Relaxed structures from a DFT study of interstitial O near the interface of SiO2 on the polar faces of 4H-SiC (model 3)

They can include metastable forms and reference structures, such as a clean host or a free molecule. Learned potentials proposed many of the starting structures, and made any amorphous part.

A periodic cell (C91H8O63Si119, charge +1, net moment 1 μB), relaxed in r2SCAN:
281
Lattice="11.0972 0 0 -0.4268 11.089 0 -0.2774 0.1456 26.3739" pbc="T T T"
C 8.047 0.786 0.623
C 5.035 1.526 0.649
C 7.143 3.765 0.633
C 4.129 4.501 0.56
C 3.278 7.492 0.552
C 5.517 9.66 0.631
C 0.047 0.05 0.723
C 1.958 2.18 0.704
C 10.14 3.007 0.687
C 1.149 5.22 0.699
C 6.32 6.717 0.712
C 9.307 5.969 0.757
C 0.34 8.173 0.77
C 8.52 8.991 0.779
C 2.423 10.413 0.819
Si 9.781 1.26 1.237
Si 6.753 2.019 1.242
Si 3.712 2.751 1.167
Si 5.858 4.986 1.244
Si 2.859 5.741 1.202
Si 5.02 7.958 1.238
Si 4.197 10.889 1.248
Si 0.73 3.498 1.299
Si 8.861 4.239 1.266
Si -0.099 6.457 1.34
Si 8.04 7.214 1.287
Si 2.036 8.659 1.348
Si 7.182 10.19 1.329
Si 10.236 9.447 1.38
Si 1.63 0.545 1.593
C 6.748 2.005 3.127
C 3.708 2.753 3.095
C 2.867 5.73 3.112
C 5.018 7.968 3.131
C 9.738 1.275 3.173
C 0.753 3.498 3.202
C 8.873 4.23 3.164
C 5.864 4.983 3.15
C -0.094 6.459 3.232
C 8.028 7.231 3.178
C 2.046 8.666 3.243
C 7.174 10.165 3.21
C 4.175 10.895 3.174
C 10.184 9.427 3.264
C 1.619 0.543 3.389
Si 5.432 3.205 3.687
Si 7.622 5.488 3.742
Si 4.551 6.256 3.704
Si 6.309 0.296 3.816
Si 8.446 2.507 3.793
Si 2.466 4.003 3.788
Si 10.575 4.734 3.835
Si 1.613 6.944 3.85
Si 6.73 8.436 3.806
Si 3.748 9.177 3.833
Si 8.886 10.654 3.849
Si 3.347 1.05 3.861
Si 0.317 1.793 3.884
Si 9.733 7.699 3.856
Si 0.774 9.887 3.928
C 5.437 3.189 5.553
C 7.611 5.484 5.648
C 4.55 6.271 5.568
C 6.309 0.297 5.724
C 8.441 2.512 5.707
C 2.474 4.003 5.71
C 10.573 4.736 5.743
C 6.728 8.43 5.715
C 3.75 9.177 5.743
C 8.875 10.648 5.75
C 3.335 1.054 5.762
C 0.327 1.789 5.773
Si 5.859 4.98 5.829
C 1.619 6.943 5.758
C 9.72 7.692 5.759
C 0.769 9.899 5.808
Si 6.728 2.031 6.309
Si 8.861 4.237 6.334
Si 8.002 7.203 6.347
Si 5.025 7.931 6.335
Si 1.617 0.554 6.396
Si 9.719 1.286 6.369
Si 3.757 2.789 6.353
Si 0.766 3.514 6.375
Si 2.909 5.714 6.361
Si -0.092 6.462 6.381
Si 2.05 8.665 6.403
Si 10.149 9.415 6.401
Si 7.162 10.151 6.354
Si 4.177 10.9 6.372
O 5.425 4.85 7.373
C 6.711 2.049 8.222
C 8.867 4.256 8.237
C 1.609 0.552 8.297
C 9.715 1.284 8.254
C 3.744 2.784 8.271
C 0.769 3.515 8.276
C 2.902 5.713 8.289
C -0.087 6.475 8.282
C 8.015 7.2 8.252
C 5.021 7.902 8.255
C 2.046 8.668 8.301
C 10.151 9.42 8.299
C 7.156 10.141 8.252
C 4.167 10.892 8.264
C 5.842 4.983 8.649
Si 10.991 0.058 8.933
Si 8.007 0.785 8.862
Si 5 1.54 8.893
Si 2.043 2.275 8.931
Si 10.158 3.003 8.881
Si 7.229 3.707 8.944
Si 1.183 5.243 8.927
Si 9.307 5.984 8.898
Si 3.309 7.427 8.945
Si 8.453 8.924 8.925
Si 5.445 9.653 8.886
Si 2.46 10.398 8.924
Si 6.35 6.785 8.984
Si 0.336 8.196 8.952
Si 4.074 4.46 9.08
C 7.99 0.77 10.739
C 10.973 0.064 10.847
C 4.983 1.538 10.784
C 2.034 2.281 10.847
C 10.14 2.996 10.765
C 7.167 3.746 10.78
C 1.164 5.244 10.836
C 9.309 5.986 10.789
C 6.319 6.728 10.833
C 8.449 8.903 10.844
C 5.433 9.644 10.778
C 2.447 10.403 10.823
C 4.088 4.473 10.931
C 3.292 7.424 10.864
C 0.331 8.211 10.877
Si 6.708 2.005 11.331
Si 9.657 1.293 11.441
Si 0.733 3.516 11.438
Si 8.89 4.254 11.363
Si 5.846 4.981 11.389
Si 5.001 7.929 11.444
Si 7.144 10.134 11.404
Si 4.159 10.888 11.415
Si 1.594 0.554 11.46
Si 3.733 2.758 11.55
Si -0.093 6.485 11.491
Si 8.03 7.165 11.495
Si 2.041 8.697 11.52
Si 10.143 9.439 11.532
Si 2.837 5.708 11.559
C 6.708 1.997 13.136
C 8.905 4.259 13.177
C 5.851 4.99 13.194
C 1.596 0.588 13.343
C 0.704 3.521 13.318
C 5.016 7.887 13.308
C 7.13 10.111 13.277
C 4.179 10.882 13.298
C 9.605 1.301 13.362
C -0.07 6.496 13.408
C 8.027 7.116 13.414
C 3.781 2.77 13.514
C 2.846 5.686 13.505
C 2.07 8.725 13.459
C 10.144 9.464 13.493
Si 6.311 0.328 13.804
Si 0.23 1.796 13.865
Si 8.282 2.653 13.895
Si 10.515 4.769 13.924
Si 7.536 5.267 13.942
Si 4.619 6.148 13.923
Si 6.731 8.359 13.885
Si 3.346 1.015 13.962
Si 5.641 3.295 13.952
Si 3.841 9.167 14.007
Si 8.768 10.665 14.018
Si 2.374 3.913 14.099
Si 1.633 7.007 14.088
Si 9.715 7.693 14.056
Si 0.791 9.996 14.094
C 7.171 3.72 15.158
O 6.428 0.544 15.416
O 0.066 1.862 15.474
O 10.218 4.843 15.547
O 4.857 5.96 15.526
H 9.717 7.672 15.537
O 6.692 8.27 15.508
O 3.401 0.82 15.578
O 4.213 9.153 15.635
O 8.446 10.684 15.649
O 2.02 3.628 15.722
O 1.731 7.21 15.721
O 0.98 10.24 15.738
H 7.185 3.706 16.243
Si 5.537 8.761 16.539
Si 7.103 11.11 16.482
Si 2.368 0.153 16.63
Si 0.977 2.634 16.56
Si 10.5 4.879 17.14
Si 4.707 6.064 17.125
Si 1.847 6.753 17.273
O 6.296 9.964 17.319
O 1.668 1.43 17.369
O 7.907 1.223 17.468
O -0.047 3.409 17.541
O 3.17 5.88 17.521
O 0.597 5.837 17.557
O 5.199 7.553 17.555
O 5.517 4.879 17.835
O 2.701 10.514 17.835
O 9.301 5.512 18.027
O 1.809 7.86 18.445
Si 7.608 1.677 18.971
O 7.047 3.19 19.026
Si 5.729 4.102 19.235
O 10.486 7.658 19.437
Si 9.61 6.276 19.455
Si 2.572 10.525 19.451
O 4.473 3.161 19.632
O 6.539 0.683 19.692
Si 0.886 8.227 19.74
O 9.008 1.616 19.779
O 3.83 9.613 19.926
O 1.145 9.834 19.867
O 8.161 6.673 20.022
O 3.068 0.934 20.076
O 10.413 5.167 20.343
O 5.974 5.205 20.388
O 5.868 7.864 20.514
Si 3.857 2.172 20.77
Si 6.762 6.553 20.807
Si 4.773 8.931 21.047
O 1.332 7.617 21.183
Si 6.291 0.594 21.305
Si 9.066 1.693 21.386
O 5.041 1.541 21.682
O 2.929 3.043 21.757
O 9.407 3.192 21.839
Si 10.356 4.494 21.811
O 5.585 10.153 21.758
O 10.157 0.667 21.981
O 7.624 1.215 21.985
O 3.802 8.127 22.049
O 2.791 5.696 22.08
Si 2.458 7.271 22.291
O 0.694 4.133 22.432
O 7.11 6.412 22.387
Si 2.294 4.25 22.61
O 9.659 5.582 22.761
O 8.746 9.64 23.223
Si 8.275 6.013 23.422
Si 9.522 11.053 23.411
O 2.007 7.594 23.854
O -0.11 10.99 24.091
O 2.709 4.193 24.195
O 8.687 7.288 24.31
O 9.061 0.838 24.435
Si 8.071 8.75 24.393
O 7.797 4.917 24.482
O 6.464 8.622 24.497
O 7.16 2.433 24.626
O 5.295 4.144 24.566
O 5.978 11.111 24.619
O 4.091 6.418 24.726
O 3.967 9.123 24.654
Si 3.175 7.742 25.018
Si 7.616 0.993 25.141
Si 3.931 4.833 25.065
Si 5.396 9.687 25.146
Si 6.773 3.881 25.151
Si 0.827 0.381 25.534
O 1.351 1.961 25.668
O 8.553 9.461 25.76
O 1.759 10.551 25.771
H 4.762 1.637 25.924
H 9.907 3.166 25.963
H 0.792 5.357 25.975
H 9.08 6.135 26.042
H 6.063 6.86 25.99
H 0.062 8.328 26.046

A periodic cell (C91H8O63Si119, charge +2), relaxed in r2SCAN:
281
Lattice="11.0972 0 0 -0.4268 11.089 0 -0.2774 0.1456 26.3739" pbc="T T T"
C 3.278 7.498 0.546
C 8.045 0.784 0.616
C 5.034 1.529 0.639
C 7.144 3.765 0.626
C 4.13 4.505 0.553
C 5.517 9.662 0.626
C 0.042 0.045 0.719
C 1.962 2.166 0.685
C 10.141 3.003 0.683
C 1.151 5.216 0.691
C 6.319 6.718 0.705
C 9.306 5.967 0.752
C 0.339 8.172 0.763
C 8.517 8.987 0.769
C 2.425 10.424 0.802
Si 9.769 1.26 1.238
Si 6.755 2.021 1.236
Si 3.718 2.761 1.163
Si 5.858 4.988 1.239
Si 2.859 5.745 1.2
Si 5.019 7.962 1.236
Si 4.202 10.895 1.247
Si 0.721 3.504 1.302
Si 8.856 4.24 1.264
Si -0.105 6.455 1.339
Si 8.034 7.213 1.284
Si 2.029 8.655 1.349
Si 7.178 10.191 1.325
Si 10.227 9.441 1.38
Si 1.61 0.542 1.6
C 6.747 2.003 3.118
C 3.704 2.752 3.087
C 5.862 4.983 3.141
C 2.866 5.732 3.107
C 5.017 7.968 3.126
C 9.737 1.273 3.17
C 0.755 3.495 3.196
C 8.872 4.228 3.162
C -0.094 6.458 3.228
C 8.026 7.228 3.174
C 2.044 8.67 3.237
C 7.173 10.163 3.206
C 4.174 10.896 3.17
C 10.182 9.424 3.26
C 1.617 0.542 3.388
Si 5.434 3.206 3.682
Si 7.615 5.486 3.745
Si 4.551 6.256 3.703
Si 6.309 0.297 3.813
Si 8.442 2.507 3.792
Si 2.469 4.006 3.788
Si 10.57 4.735 3.836
Si 1.612 6.943 3.848
Si 6.727 8.434 3.805
Si 3.75 9.178 3.831
Si 8.882 10.652 3.849
Si 3.347 1.052 3.859
Si 0.312 1.794 3.887
Si 9.728 7.697 3.856
Si 0.769 9.885 3.931
C 5.433 3.187 5.539
C 7.605 5.482 5.649
C 4.551 6.271 5.562
C 6.309 0.295 5.721
C 8.439 2.512 5.703
C 2.474 4.003 5.708
C 10.572 4.735 5.74
C 6.727 8.428 5.713
C 3.749 9.177 5.739
C 8.874 10.647 5.748
C 3.333 1.055 5.758
C 0.326 1.789 5.771
Si 5.848 4.978 5.845
C 1.619 6.943 5.754
C 9.718 7.69 5.757
C 0.767 9.898 5.807
Si 6.723 2.032 6.307
Si 8.857 4.237 6.335
Si 8 7.2 6.349
Si 5.024 7.928 6.333
Si 1.618 0.553 6.397
Si 9.717 1.285 6.368
Si 3.76 2.79 6.351
Si 0.768 3.515 6.376
Si 2.914 5.715 6.359
Si -0.091 6.462 6.381
Si 2.051 8.665 6.402
Si 10.148 9.413 6.403
Si 7.16 10.15 6.353
Si 4.177 10.899 6.37
O 5.424 4.812 7.38
C 6.71 2.049 8.22
C 8.865 4.255 8.237
C 1.609 0.553 8.296
C 9.715 1.285 8.252
C 3.745 2.784 8.27
C 0.77 3.516 8.275
C 2.906 5.713 8.287
C -0.087 6.474 8.281
C 8.014 7.202 8.253
C 5.019 7.904 8.252
C 2.046 8.669 8.299
C 10.15 9.42 8.299
C 7.156 10.141 8.251
C 4.167 10.893 8.262
C 5.857 4.986 8.659
Si 10.993 0.057 8.935
Si 8.007 0.784 8.861
Si 5.003 1.539 8.893
Si 2.048 2.274 8.933
Si 10.159 3.003 8.882
Si 1.189 5.243 8.928
Si 9.307 5.983 8.899
Si 3.313 7.426 8.945
Si 8.454 8.921 8.927
Si 5.445 9.651 8.886
Si 2.462 10.396 8.925
Si 7.223 3.708 8.951
Si 6.346 6.776 8.984
Si 0.339 8.195 8.954
Si 4.09 4.462 9.075
C 7.991 0.77 10.738
C 10.975 0.065 10.846
C 4.984 1.538 10.784
C 2.035 2.281 10.847
C 10.143 2.995 10.765
C 7.174 3.743 10.787
C 1.166 5.245 10.835
C 9.311 5.987 10.791
C 6.322 6.731 10.836
C 8.451 8.904 10.845
C 5.433 9.644 10.777
C 2.448 10.404 10.822
C 4.09 4.473 10.929
C 3.293 7.425 10.863
C 0.332 8.212 10.877
Si 6.709 2.008 11.337
Si 9.656 1.295 11.445
Si 0.734 3.52 11.443
Si 8.889 4.256 11.369
Si 5.847 4.984 11.392
Si 5 7.93 11.448
Si 7.142 10.135 11.408
Si 4.157 10.89 11.419
Si 1.594 0.557 11.464
Si -0.093 6.487 11.496
Si 8.027 7.167 11.501
Si 2.042 8.699 11.524
Si 10.142 9.44 11.538
Si 3.735 2.762 11.555
Si 2.839 5.71 11.562
C 6.71 1.996 13.14
C 8.91 4.258 13.181
C 5.855 4.989 13.197
C 1.597 0.588 13.344
C 0.706 3.521 13.319
C 5.018 7.885 13.309
C 7.132 10.11 13.279
C 4.181 10.881 13.299
C 9.606 1.3 13.363
C -0.067 6.496 13.41
C 8.031 7.114 13.419
C 3.784 2.77 13.516
C 2.848 5.685 13.505
C 2.073 8.725 13.459
C 10.147 9.464 13.493
Si 6.31 0.327 13.811
Si 0.23 1.797 13.871
Si 8.28 2.656 13.905
Si 10.517 4.771 13.933
Si 4.62 6.148 13.931
Si 6.731 8.358 13.893
Si 3.347 1.016 13.969
Si 5.642 3.296 13.961
Si 7.537 5.267 13.953
Si 3.842 9.168 14.014
Si 8.768 10.664 14.025
Si 2.374 3.914 14.106
Si 1.635 7.008 14.094
Si 9.717 7.694 14.064
Si 0.792 9.997 14.101
C 7.172 3.722 15.165
O 6.432 0.544 15.42
O 0.064 1.863 15.477
O 4.86 5.96 15.53
H 9.721 7.675 15.545
O 6.692 8.269 15.513
O 3.402 0.819 15.581
O 10.215 4.845 15.551
O 4.217 9.155 15.637
O 2.018 3.627 15.724
O 1.734 7.212 15.723
O 0.981 10.241 15.74
O 8.447 10.682 15.651
H 7.186 3.708 16.25
Si 5.539 8.762 16.548
Si 7.106 11.11 16.49
Si 2.369 0.153 16.637
Si 0.974 2.634 16.568
Si 10.497 4.881 17.147
Si 4.707 6.063 17.132
Si 1.848 6.753 17.278
O 6.298 9.965 17.323
O 1.668 1.431 17.371
O 7.913 1.226 17.469
O -0.052 3.409 17.544
O 3.17 5.879 17.52
O 0.599 5.835 17.555
O 5.198 7.553 17.559
O 5.52 4.879 17.837
O 2.703 10.512 17.838
O 9.298 5.517 18.027
O 1.808 7.862 18.446
Si 7.613 1.681 18.972
O 7.05 3.192 19.026
Si 5.73 4.101 19.238
O 10.484 7.66 19.436
Si 9.608 6.279 19.457
Si 2.574 10.525 19.455
O 4.474 3.16 19.629
O 6.548 0.683 19.693
Si 0.883 8.229 19.74
O 9.014 1.624 19.779
O 3.833 9.612 19.927
O 1.146 9.835 19.87
O 8.161 6.672 20.03
O 3.071 0.932 20.08
O 10.415 5.166 20.339
O 5.973 5.203 20.391
O 5.865 7.861 20.521
Si 3.862 2.171 20.769
Si 6.759 6.551 20.81
Si 4.774 8.932 21.05
O 1.329 7.614 21.182
Si 6.296 0.594 21.305
Si 9.069 1.699 21.384
O 5.048 1.544 21.682
O 2.935 3.043 21.759
O 9.409 3.196 21.847
Si 10.36 4.497 21.807
O 5.587 10.154 21.762
O 10.163 0.671 21.98
O 7.632 1.212 21.988
O 2.798 5.699 22.083
O 3.799 8.135 22.056
Si 2.457 7.272 22.285
O 0.697 4.136 22.432
O 7.107 6.408 22.392
Si 2.297 4.251 22.603
O 9.667 5.591 22.756
O 8.738 9.639 23.218
Si 8.281 6.012 23.416
Si 9.517 11.049 23.399
O 2.003 7.593 23.853
O -0.114 10.975 24.089
O 2.71 4.193 24.193
O 8.684 7.286 24.314
O 9.069 0.834 24.439
Si 8.066 8.746 24.386
O 7.815 4.912 24.482
O 6.459 8.62 24.499
O 7.16 2.432 24.623
O 5.302 4.152 24.561
O 5.979 11.112 24.614
O 4.096 6.424 24.728
O 3.958 9.133 24.657
Si 3.174 7.744 25.005
Si 7.619 0.992 25.13
Si 6.78 3.884 25.14
Si 3.934 4.837 25.052
Si 5.393 9.69 25.136
Si 0.806 0.371 25.528
O 1.369 1.95 25.675
O 8.551 9.457 25.756
O 1.77 10.581 25.775
H 4.764 1.637 25.914
H 9.905 3.165 25.959
H 0.792 5.355 25.967
H 9.077 6.134 26.037
H 6.062 6.864 25.983
H 0.057 8.324 26.038

A periodic cell (C91H8O63Si119, charge +1, net moment 1 μB), relaxed in r2SCAN:
281
Lattice="11.0972 0 0 -0.4268 11.089 0 -0.2774 0.1456 26.3739" pbc="T T T"
C 8.055 0.768 0.643
C 4.141 4.482 0.588
C 3.293 7.469 0.582
C 0.058 0.034 0.727
C 5.046 1.506 0.671
C 1.976 2.164 0.72
C 10.155 2.991 0.694
C 7.153 3.747 0.652
C 1.177 5.207 0.733
C 6.33 6.694 0.741
C 5.526 9.628 0.664
C 9.322 5.952 0.765
C 0.353 8.158 0.775
C 8.53 8.971 0.789
C 2.432 10.393 0.824
Si 9.793 1.244 1.243
Si 3.729 2.732 1.195
Si 6.761 2.003 1.267
Si 0.748 3.48 1.307
Si 8.875 4.221 1.274
Si 5.868 4.965 1.273
Si 2.888 5.725 1.25
Si -0.084 6.442 1.347
Si 8.052 7.195 1.301
Si 5.029 7.924 1.285
Si 7.194 10.167 1.344
Si 4.205 10.866 1.26
Si 2.047 8.642 1.36
Si 10.248 9.43 1.383
Si 1.642 0.527 1.597
C 3.731 2.738 3.127
C 9.75 1.257 3.178
C 6.752 1.989 3.158
C 0.771 3.48 3.208
C 8.889 4.212 3.172
C 5.885 4.957 3.179
C 2.907 5.715 3.176
C -0.076 6.446 3.237
C 8.04 7.21 3.19
C 5.026 7.921 3.195
C 7.185 10.141 3.221
C 4.183 10.869 3.184
C 2.056 8.651 3.253
C 10.194 9.41 3.267
C 1.63 0.527 3.393
Si 5.449 3.203 3.743
Si 6.318 0.27 3.819
Si 8.461 2.489 3.798
Si 2.479 3.984 3.807
Si 10.595 4.72 3.83
Si 7.632 5.465 3.76
Si 4.604 6.197 3.816
Si 6.742 8.413 3.828
Si 3.358 1.031 3.865
Si 0.329 1.777 3.886
Si 1.628 6.931 3.863
Si 9.744 7.683 3.859
Si 3.756 9.152 3.852
Si 0.782 9.872 3.931
Si 8.896 10.636 3.853
C 5.458 3.183 5.632
C 7.651 5.462 5.647
C 6.314 0.258 5.719
C 8.457 2.492 5.71
C 2.483 3.99 5.722
C 10.608 4.727 5.731
C 6.733 8.406 5.731
C 3.342 1.039 5.763
C 0.336 1.777 5.773
C 4.636 6.169 5.774
C 1.632 6.939 5.763
C 9.727 7.682 5.761
C 3.752 9.154 5.755
C 0.771 9.891 5.81
C 8.88 10.632 5.752
Si 5.963 4.891 6.064
Si 6.75 1.969 6.308
Si 8.916 4.218 6.315
Si 1.622 0.545 6.397
Si 9.732 1.266 6.371
Si 3.758 2.771 6.354
Si 0.781 3.501 6.375
Si 2.893 5.701 6.392
Si -0.086 6.456 6.382
Si 8.012 7.184 6.352
Si 5.033 7.931 6.387
Si 2.048 8.663 6.411
Si 10.153 9.404 6.404
Si 7.17 10.125 6.361
Si 4.179 10.885 6.376
O 6.324 4.521 7.743
C 6.751 1.939 8.207
C 8.947 4.221 8.213
C 1.608 0.561 8.294
C 9.729 1.267 8.252
C 3.755 2.81 8.252
C 0.786 3.514 8.272
C 2.794 5.763 8.286
C -0.13 6.484 8.277
C 7.979 7.18 8.251
C 4.966 8.02 8.279
C 2.016 8.692 8.304
C 10.138 9.416 8.299
C 7.157 10.114 8.255
C 4.151 10.93 8.262
C 5.533 5.303 8.584
Si 7.345 3.567 8.799
Si 10.994 0.052 8.935
Si 8.033 0.731 8.863
Si 5.004 1.558 8.883
Si 2.048 2.281 8.926
Si 10.196 2.98 8.876
Si 1.121 5.259 8.93
Si 9.276 5.977 8.893
Si 8.444 8.907 8.927
Si 5.422 9.715 8.9
Si 2.45 10.416 8.926
Si 3.948 4.513 9.014
Si 6.277 6.914 8.987
Si 3.272 7.47 8.95
Si 0.314 8.201 8.955
C 7.129 3.781 10.624
C 7.99 0.781 10.733
C 10.97 0.075 10.846
C 4.97 1.561 10.764
C 2.026 2.299 10.837
C 10.133 3.003 10.753
C 1.139 5.26 10.832
C 9.287 6.004 10.775
C 6.299 6.791 10.831
C 8.442 8.921 10.843
C 5.421 9.684 10.786
C 2.439 10.423 10.821
C 4.066 4.505 10.869
C 3.276 7.452 10.862
C 0.317 8.223 10.877
Si 6.698 2.033 11.278
Si 8.865 4.267 11.306
Si 5.833 5.023 11.289
Si 9.653 1.303 11.437
Si 0.72 3.529 11.432
Si 4.987 7.968 11.448
Si 7.138 10.154 11.405
Si 4.148 10.917 11.413
Si 1.588 0.572 11.457
Si 3.726 2.786 11.519
Si 2.819 5.733 11.538
Si -0.115 6.499 11.488
Si 8.013 7.191 11.487
Si 2.026 8.719 11.517
Si 10.134 9.454 11.533
C 6.699 2.026 13.083
C 8.879 4.273 13.123
C 5.838 5.007 13.111
C 1.586 0.61 13.338
C 0.687 3.537 13.309
C 4.999 7.914 13.308
C 7.121 10.132 13.275
C 4.168 10.911 13.294
C 9.593 1.32 13.358
C -0.087 6.51 13.406
C 8.012 7.135 13.402
C 2.056 8.749 13.449
C 3.77 2.798 13.483
C 2.836 5.705 13.482
C 10.133 9.482 13.493
Si 6.305 0.361 13.781
Si 0.218 1.814 13.861
Si 8.264 2.675 13.863
Si 5.629 3.325 13.896
Si 10.486 4.779 13.899
Si 7.514 5.285 13.889
Si 4.617 6.16 13.886
Si 6.717 8.38 13.879
Si 3.337 1.043 13.951
Si 3.827 9.192 14.001
Si 8.758 10.683 14.017
Si 2.362 3.935 14.078
Si 1.625 7.027 14.073
Si 9.699 7.709 14.053
Si 0.781 10.017 14.091
C 7.144 3.749 15.108
O 6.435 0.597 15.392
O 0.064 1.877 15.47
O 10.164 4.833 15.523
O 4.872 5.947 15.488
H 9.698 7.685 15.535
O 6.678 8.29 15.501
O 3.395 0.854 15.569
O 4.195 9.183 15.629
O 8.434 10.7 15.646
O 2.017 3.647 15.702
O 1.749 7.247 15.702
O 0.98 10.264 15.733
H 7.148 3.744 16.193
Si 0.978 2.656 16.549
Si 5.518 8.779 16.526
Si 7.087 11.136 16.468
Si 2.369 0.178 16.624
Si 10.478 4.895 17.112
Si 4.7 6.06 17.088
Si 1.846 6.764 17.248
O 6.267 9.993 17.297
O 1.671 1.457 17.364
O 7.897 1.238 17.467
O -0.041 3.439 17.527
O 0.567 5.877 17.488
O 3.159 5.869 17.471
O 5.177 7.555 17.524
O 5.506 4.884 17.82
O 2.696 10.53 17.829
O 9.294 5.514 18.028
O 1.824 7.84 18.451
Si 7.602 1.687 18.971
O 7.039 3.199 19.027
Si 5.719 4.111 19.224
O 10.499 7.646 19.442
Si 2.576 10.527 19.446
Si 9.614 6.269 19.458
O 4.464 3.171 19.628
O 6.536 0.691 19.693
Si 0.9 8.214 19.744
O 9.003 1.62 19.781
O 3.837 9.614 19.919
O 1.155 9.823 19.864
O 8.169 6.671 20.037
O 3.069 0.934 20.079
O 10.417 5.155 20.34
O 5.965 5.219 20.373
O 5.876 7.873 20.52
Si 3.854 2.178 20.768
Si 6.761 6.555 20.81
Si 4.775 8.938 21.048
O 1.344 7.61 21.192
Si 6.288 0.603 21.306
Si 9.067 1.685 21.389
O 5.041 1.554 21.681
O 2.925 3.044 21.76
O 9.429 3.177 21.847
Si 10.362 4.49 21.812
O 5.58 10.163 21.761
O 10.146 0.646 21.984
O 7.622 1.221 21.988
O 2.812 5.696 22.096
O 3.806 8.137 22.056
Si 2.47 7.269 22.304
O 0.701 4.152 22.444
O 7.097 6.398 22.392
Si 2.302 4.253 22.622
O 9.645 5.573 22.752
O 8.753 9.62 23.234
Si 8.265 5.996 23.424
Si 9.522 11.038 23.419
O 2.022 7.58 23.871
O -0.107 10.989 24.095
O 2.713 4.186 24.208
O 8.684 7.266 24.317
O 9.057 0.816 24.445
Si 8.077 8.73 24.405
O 7.793 4.896 24.485
O 6.47 8.603 24.517
O 7.159 2.412 24.646
O 5.294 4.119 24.59
O 3.973 9.102 24.683
O 5.976 11.088 24.652
O 4.103 6.399 24.752
Si 3.184 7.72 25.042
Si 3.934 4.815 25.088
Si 7.617 0.973 25.162
Si 6.776 3.862 25.169
Si 5.402 9.66 25.176
Si 0.841 0.368 25.538
O 1.376 1.944 25.679
O 8.564 9.44 25.77
O 1.764 10.526 25.775
H 4.772 1.624 25.945
H 9.922 3.151 25.969
H 0.854 5.352 26.007
H 6.059 6.842 26.019
H 9.091 6.12 26.051
H 0.079 8.316 26.051
